Q: What does HSE06 give for a pair made of a vanadium atom occupying a silicon lattice site and a vacant carbon site in 4H-silicon carbide (4H polytype, charge +2, spin 1/2, on the hexagonal site of C and the quasi-cubic site of Si, about Cs symmetry, nucleus: Si with 3 C at 1.84 to 1.86 Å, 2.94 Å from the atom with the most spin) (remark: the isotropic part lacks core polarization)?
A: The smallest-magnitude principal value of the ²⁹Si hyperfine tensor is 13.4 MHz, the ²⁹Si principal hyperfine coupling constant (intermediate in magnitude) is 14.1 MHz and the ²⁹Si HF tensor principal value A_ii (largest in magnitude) is 18.5 MHz.